{"formula": "indium gallium zinc oxide", "sg": "R3m, #160", "case": "biaxially strained by -1% in the (0001) plane", "xc": "PET-OMAD-S (machine-learned potential)", "energy relative to the unstrained cell [meV/atom]": 2.054, "mean in-plane stress, positive in tension [GPa]": -2.814}
{"formula": "rhombohedral tetraaluminium tricarbide", "case": "uniaxial [0001] strain of +3%, laterally clamped", "xc": "MACE-MPA-0 (machine-learned potential)", "energy relative to the unstrained cell [meV/atom]": 9.264, "uniaxial stress, positive in tension [GPa]": 8.038}
{"formula": "Cu₁₀Hg₂Sb₄S₁₃", "sg": "I4̄2m, #121", "case": "+2% biaxial strain in (001), no Poisson relaxation", "xc": "DFT-PBEsol", "energy relative to the unstrained cell [meV/atom]": 6.549, "mean in-plane stress, positive in tension [GPa]": 2.778}
{"formula": "Hf₃Ti₃N₄O₆", "sg": "Cm, #8", "case": "biaxially strained by -1.2% in the (001) plane", "xc": "SevenNet-l3i5+D3(BJ) (machine-learned potential)", "energy relative to the unstrained cell [meV/atom]": 4.283, "mean in-plane stress, positive in tension [GPa]": -4.551}
{"formula": "Ga₂AsCl", "sg": "Pmn2₁, #31", "case": "biaxially strained by +2% in the (001) plane", "xc": "PET-MAD-S 1.6 (machine-learned potential)", "energy relative to the unstrained cell [meV/atom]": 2.611, "mean in-plane stress, positive in tension [GPa]": 0.755}
{"formula": "MnFe₂CoNi₈", "sg": "P4/mmm, #123", "case": "-3% uniaxial deformation along [001]", "xc": "MEAM (force field)", "energy relative to the unstrained cell [meV/atom]": 5.639, "uniaxial stress, positive in tension [GPa]": -5.269}
{"formula": "hexagonal GST225", "case": "uniaxial [11̄00] strain of +2%, laterally clamped", "xc": "rev-vdW-DF2", "energy relative to the unstrained cell [meV/atom]": 3.015, "uniaxial stress, positive in tension [GPa]": 1.581}
{"formula": "Fe₂PtPd₃Ni₂", "sg": "Pmm2, #25", "case": "+1.6% biaxial strain in (001), no Poisson relaxation", "xc": "EAM (force field)", "energy relative to the unstrained cell [meV/atom]": 7.111, "mean in-plane stress, positive in tension [GPa]": 5.290}
{"formula": "Ru4Ge3Si", "sg": "R3", "case": "-2.25% biaxial strain in the (0001) plane, other dimensions held", "xc": "SevenNet-0+D3(BJ) (machine-learned potential)", "energy relative to the unstrained cell [meV/atom]": 17.20, "mean in-plane stress, positive in tension [GPa]": -9.997}
{"formula": "Ni2SiO4", "sg": "Fd-3m", "case": "+2.4% biaxial strain in the (111) plane", "xc": "rigid-ion Morse (force field)", "energy relative to the unstrained cell [meV/atom]": 12.65, "mean in-plane stress, positive in tension [GPa]": 8.538}
{"formula": "Sr₂ZrO₄", "sg": "Pbam, #55", "case": "biaxially strained by +1% in the (010) plane", "xc": "MACE-MPA-0+D3(BJ) (machine-learned potential)", "energy relative to the unstrained cell [meV/atom]": 1.758, "mean in-plane stress, positive in tension [GPa]": 1.841}
{"formula": "stannite-type copper cadmium tin sulphide", "case": "+2.4% biaxial strain in (001), no Poisson relaxation", "xc": "DFT-PBEsol", "energy relative to the unstrained cell [meV/atom]": 10.72, "mean in-plane stress, positive in tension [GPa]": 3.481}
{"formula": "Na₃AsP₂H₁₈", "sg": "P3̄m1, #164", "case": "biaxially strained by +1.5% in the (101̄0) plane", "xc": "PBEsol+D3", "remark": "doubtful: it includes the strain energy of another functional's geometry", "energy relative to the unstrained cell [meV/atom]": 2.847}
{"formula": "TiSnTaS₆", "case": "isolated sheet, biaxially strained in plane by +1.2%", "xc": "PET-MAD-S 1.6 (machine-learned potential)", "energy relative to the unstrained cell [meV/atom]": 3.031, "mean in-plane stress, positive in tension [N/m]": 0.947}
{"formula": "LiCoF4", "sg": "P21/c", "case": "-2% uniaxial strain along [010]", "xc": "SevenNet-l3i5 (machine-learned potential)", "energy relative to the unstrained cell [meV/atom]": 0.440, "uniaxial stress, positive in tension [GPa]": -0.633}
{"formula": "W2MoS6", "case": "sheet, +1.6% uniaxial strain in its plane, at right angles to a shortest lattice vector", "xc": "DFT-PBE", "energy relative to the unstrained cell [meV/atom]": 3.135, "uniaxial stress, positive in tension [N/m]": 2.119}
{"formula": "ordered Hf₀.₅Zr₀.₅C", "sg": "R3̄m, #166", "case": "biaxially strained by -1.5% in the (0001) plane", "xc": "PET-OMAD-S (machine-learned potential)", "energy relative to the unstrained cell [meV/atom]": 7.464, "mean in-plane stress, positive in tension [GPa]": -6.688}
{"formula": "Ba-122 (barium iron arsenide)", "case": "biaxially strained by +3% in the (001) plane", "xc": "PET-OMAD-S (machine-learned potential)", "energy relative to the unstrained cell [meV/atom]": 14.21, "mean in-plane stress, positive in tension [GPa]": 3.735}
{"formula": "Ba₂ZrTiO₆", "sg": "P4/mmm, #123", "case": "biaxially strained by -2% in the (110) plane", "xc": "DFT-PBEsol", "energy relative to the unstrained cell [meV/atom]": 13.50, "mean in-plane stress, positive in tension [GPa]": -8.010}
{"formula": "3C-SiC", "sg": "F-43m", "case": "+1.5% biaxial strain in the (110) plane", "xc": "PET-OMat-S (machine-learned potential)", "energy relative to the unstrained cell [meV/atom]": 7.730, "mean in-plane stress, positive in tension [GPa]": 7.640}
{"formula": "ordered Ge₀.₂₅Si₀.₇₅", "sg": "Cm, #8", "case": "-3% biaxial strain in (001), no Poisson relaxation", "xc": "Tersoff (force field)", "energy relative to the unstrained cell [meV/atom]": 28.41, "mean in-plane stress, positive in tension [GPa]": -7.803}
{"formula": "In₄SbAs₂P", "sg": "P4̄2m, #111", "case": "biaxially strained by -2% in the (110) plane", "xc": "DFT-PBEsol", "energy relative to the unstrained cell [meV/atom]": 7.448, "mean in-plane stress, positive in tension [GPa]": -2.042}
{"formula": "ordered Cd₀.₅Zn₀.₅Te", "sg": "R3m, #160", "case": "-2.25% biaxial strain in (0001), no Poisson relaxation", "xc": "bond-order (force field)", "energy relative to the unstrained cell [meV/atom]": 8.850, "mean in-plane stress, positive in tension [GPa]": -2.225}
{"formula": "Cd3Hg2S2Te3", "sg": "Cm", "case": "+3% biaxial strain in the (001) plane", "xc": "DFT-r2SCAN", "remark": "doubtful: it includes the strain energy of another functional's geometry", "energy relative to the unstrained cell [meV/atom]": -4.349}